Formula; Space group; Case; Method; Remark; Lattice thermal conductivity at 300 K (with only the defect's mass change) [W/(m K)]
4H-SiC; P63mc; Li on Si's site, 4H polytype, quasi-cubic (k) Si site, charge -3, no free-carrier scattering, 1e20 defects/cm³, averaged over directions; r2SCAN + T-matrix and Boltzmann transport; this method missed its lab check on dopants that give free carriers; 360